DFT results

Calculations on BaSr2O3 (space group Immm) with WC (remark: doubtful) yield a hole mass (harmonic mean over directions) of 1.261 m_e.

Calculations on BaSrAg$_2$As$_2$ (space group P-3m1, no. 164) with TASK yield a hole mass (harmonic mean over directions) of 0.105 m_e.

Calculations on Hg3MgZn3Se7 (space group P1) with DFT-r2SCAN yield a hole mass (harmonic mean over directions) of 0.206 m_e, a highest zone-centre vibration of the computed cell of 287.5 cm⁻¹ and an energy of mixing from Hg3Zn4Se7 and Hg3Mg4Se7 in the R3 structure of 2.003 meV/atom.

Calculations on Cs2TeBr4I2 (space group I4/mmm) with DFT-PBEsol yield a hole mass (harmonic mean over directions) of 1.088 m_e, a shear modulus (Hill average) of 5.95 GPa, a Young's modulus (Hill average) of 15.19 GPa, a Poisson's ratio (Hill average) of 0.277 and a longitudinal speed of sound in a polycrystal of 2.040 km/s.

Calculations on AuBr (space group I4$_1$/amd, no. 141) with DFT-PBEsol yield a hole mass (harmonic mean over directions) of 0.393 m_e, an elastic constant C11 of 20.30 GPa, an elastic constant C12 of 9.85 GPa, an elastic constant C13 of 13.54 GPa and an elastic constant C33 of 35.57 GPa.

Calculations on RbGaBr$_3$ (space group C2/m, no. 12) with r2SCAN+D3(BJ)-ATM yield a hole mass (harmonic mean over directions) of 1.981 m_e.

Calculations on CaLaZnNbO6 (space group P1) with DFT-r2SCAN (remark: doubtful) yield a hole mass (harmonic mean over directions) of 0.734 m_e.

Calculations on Ca2BiIO6 (space group R3) with AM05 (remark: doubtful: it relaxed to a cell whose proportions differ from the given one's by over 8%) yield a hole mass (harmonic mean over directions) of 1.051 m_e, an elastic constant C11 of 66.03 GPa, an elastic constant C12 of 151.7 GPa, an elastic constant C13 of 59.26 GPa and an elastic constant C33 of 103.2 GPa.

Calculations on Ca$_3$La$_3$As$_2$PS$_3$ (space group Cm, no. 8) with DFT-r2SCAN yield a hole mass (harmonic mean over directions) of 0.675 m_e, a highest zone-centre vibration of the computed cell of 251.6 cm⁻¹ and an energy of mixing from CaLaAsS and CaLaPS in the R3m structure of 0.912 meV/atom.

With rVV10, we obtain for TiSHI (space group R3m, no. 160) a hole mass (harmonic mean over directions) of 2.177 m_e, a shear modulus (Hill average) of 23.66 GPa, a Young's modulus (Hill average) of 60.82 GPa, an elastic constant C11 of 143.2 GPa and an elastic constant C12 of 46.64 GPa.

With DFT-r2SCAN, we obtain for CuGa$_2$S$_3$Br (space group Cm, no. 8) (remark: doubtful) a hole mass (harmonic mean over directions) of 1.105 m_e.

Calculations on GaAl$_4$As$_5$ (space group I-4m2, no. 119) with mBJ yield a hole mass (harmonic mean over directions) of 0.287 m_e.

Calculations on Al$_5$P$_3$Sb$_2$ (space group Imm2, no. 44) with DFT-r2SCAN yield a hole mass (harmonic mean over directions) of 0.312 m_e.

With DFT-PBEsol, we obtain for Sc$_2$ZnO$_4$ (space group R3m, no. 160) a hole mass (harmonic mean over directions) of 1.032 m_e, a shear modulus (Hill average) of 57.82 GPa, a Young's modulus (Hill average) of 155.1 GPa, an elastic constant C11 of 265.4 GPa and an elastic constant C12 of 161.5 GPa.

Calculations on Li$_2$BeS$_2$ (space group Ibam, no. 72) with DFT-r2SCAN (remark: doubtful) yield a hole mass (harmonic mean over directions) of 0.857 m_e.

Calculations on In$_2$Al$_2$PSb$_3$ (space group Pmm2, no. 25) with DFT-PBEsol (remark: doubtful) yield a hole mass (harmonic mean over directions) of 0.102 m_e.

Calculations on La2Tl2SSe3 (space group P3m1) with DFT-r2SCAN yield a hole mass (harmonic mean over directions) of 0.404 m_e.

With r2SCAN+D3(BJ)-ATM, we obtain for Cu$_2$Ga$_2$SeS$_3$ (space group C2, no. 5) a hole mass (harmonic mean over directions) of 0.398 m_e and an energy of mixing from CuGaSe2 and CuGaS2 in the I-42d structure of 4.820 meV/atom.

With optB88-vdW, we obtain for ZnAl$_4$As$_4$Se (space group R3m, no. 160) a hole mass (harmonic mean over directions) of 0.290 m_e.

With r2SCAN+rVV10, we obtain for W$_3$Te$_5$Se (space group Cm, no. 8) a hole mass (harmonic mean over directions) of 1.217 m_e.

With DFT-HSE06, we obtain for CuAgHgSnSe$_4$ (space group I-4, no. 82) a hole mass (harmonic mean over directions) of 0.125 m_e and an energy of mixing from Cu2HgSnSe4 and Ag2HgSnSe4 in the I-42m structure of 1.645 meV/atom.

With r2SCAN+D3(BJ)-ATM, we obtain for BaSr$_2$CaO$_4$ (space group P4/mmm, no. 123) a hole mass (harmonic mean over directions) of 0.844 m_e and a highest zone-centre vibration of the computed cell of 346.9 cm⁻¹.

Calculations on Mg$_3$HgO$_4$ (space group P-6m2, no. 187) with DFT-r2SCAN (remark: doubtful: the gap is so narrow that the bands may be inverted) yield a hole mass (harmonic mean over directions) of 0.308 m_e.

Calculations on NaLi$_3$ZrSe$_4$ (space group P-43m, no. 215) with WC yield a hole mass (harmonic mean over directions) of 1.624 m_e, a shear modulus (Hill average) of 6.13 GPa, a Young's modulus (Hill average) of 16.55 GPa, an elastic constant C11 of 36.63 GPa and an elastic constant C12 of 9.49 GPa.

With PBEsol+D4, we obtain for AgSbF$_4$ (space group P4/mmm, no. 123) (remark: doubtful) a hole mass (harmonic mean over directions) of 1.643 m_e.

With rSCAN, we obtain for Al$_3$BN$_2$P$_2$ (space group Cm, no. 8) a hole mass (harmonic mean over directions) of 0.394 m_e.

With SCAN, we obtain for YAsO$_3$ (space group R3m, no. 160) (remark: doubtful) a hole mass (harmonic mean over directions) of 2.311 m_e.

With DFT-PBEsol, we obtain for YTlSe$_2$ (space group P6$_3$/mmc, no. 194) a hole mass (harmonic mean over directions) of 0.248 m_e, a shear modulus (Hill average) of 24.23 GPa, a Young's modulus (Hill average) of 61.55 GPa, an elastic constant C11 of 73.13 GPa and an elastic constant C12 of 27.18 GPa.

Calculations on CsRbIBr (space group Imm2, no. 44) with DFT-r2SCAN yield a hole mass (harmonic mean over directions) of 1.453 m_e, a highest zone-centre vibration of the computed cell of 88.37 cm⁻¹ and an energy of mixing from CsRbBr2 and CsRbI2 in the P-6m2 structure of 9.387 meV/atom.

Calculations on P2S (space group P21/m) with rev-vdW-DF2 yield a hole mass (harmonic mean over directions) of 0.242 m_e, a shear modulus (Hill average) of 27.26 GPa, a Young's modulus (Hill average) of 63.62 GPa and a Poisson's ratio (Hill average) of 0.167.

Calculations on LiScI$_4$ (space group P2/m, no. 10) with DFT-r2SCAN (remark: doubtful) yield a hole mass (harmonic mean over directions) of 0.956 m_e.

Calculations on NaLiS (space group P4/nmm, no. 129) with DFT (LDA) (remark: doubtful) yield a hole mass (harmonic mean over directions) of 0.724 m_e.